DFT results

* NiPS₄ (space group C2/m, No. 12): DFT (LDA) density of states within about 0.4 eV of the Fermi level 0.497 states/eV per atom, largest spin moment on one atom 0.000 μB
* LiPtGa₂ (space group Fm3̄m, No. 225), Sn replacing Ga, substituted fraction x = 1/16: SCAN density of states within about 0.4 eV of the Fermi level 0.218 states/eV per atom
* C15 Laves phase BaPd₂ (space group Fd3̄m, No. 227): revTPSS density of states within about 0.4 eV of the Fermi level 0.303 states/eV per atom
* NbTeSe, sheet: DFT-PBE (remark: doubtful) density of states within about 0.4 eV of the Fermi level 0.638 states/eV per atom
* TiNbAlC (space group P3̄m1, No. 164): optB86b-vdW density of states within about 0.4 eV of the Fermi level 0.359 states/eV per atom
* monostrontium ruthenate (space group Cmcm, No. 63), neutral Ru vacancy, 30-atom simulation cell: DFT-PBE density of states within about 0.4 eV of the Fermi level 0.745 states/eV per atom
* CuAl₆ (space group C2/m, No. 12), neutral Al vacancy (next to 11 Al and 1 Cu), 28-atom simulation cell: DFT-PBE density of states within about 0.4 eV of the Fermi level 0.393 states/eV per atom
* MoSiC₂ (space group P4̄m2, No. 115): DFT (LDA) density of states within about 0.4 eV of the Fermi level 0.635 states/eV per atom
* SnGe4C (space group P3m1): LAK density of states within about 0.4 eV of the Fermi level 0.155 states/eV per atom
* MoCrC₂ (space group P6₃/mmc, No. 194), neutral C vacancy, 32-atom simulation cell: DFT-PBEsol density of states within about 0.4 eV of the Fermi level 0.423 states/eV per atom
* eta2-AlCu (space group C2/m, No. 12), Sn replacing Al (next to 6 Al and 6 Cu), dopant: Sn, 10%: DFT-PBEsol density of states within about 0.4 eV of the Fermi level 0.235 states/eV per atom
* Ti₅CN₄ (space group R3̄m, No. 166), Zr replacing Ti (site 1 of 3), dopant: Zr, 6.67%: DFT (LDA) density of states within about 0.4 eV of the Fermi level 0.353 states/eV per atom
* Sn2GeSi (space group P3m1), neutral O interstitial, 32-atom cell: DFT-r2SCAN density of states within about 0.4 eV of the Fermi level 0.099 states/eV per atom
* α′-Ag₃In (space group Pm3̄m, No. 221), neutral In vacancy, 32-atom simulation cell: DFT-r2SCAN (remark: doubtful) density of states within about 0.4 eV of the Fermi level 0.281 states/eV per atom
* HfZrN₂ (space group P6̄m2, No. 187), neutral N vacancy, 36-atom simulation cell: DFT-PBE density of states within about 0.4 eV of the Fermi level 0.270 states/eV per atom
* MoSi₄C₅ (space group P3m1, No. 156): DFT (LDA) (remark: doubtful: the average over energy may be far from the value at the Fermi level itself, and can even change the other way) density of states within about 0.4 eV of the Fermi level 0.210 states/eV per atom